stibnite (Sb$_{2}$S$_{3}$), boron-for-antimony substitution (B$_\text{Sb}$) (3-fold site), 1 out of 24
functional: rVV10
substitution energy: 0.50 eV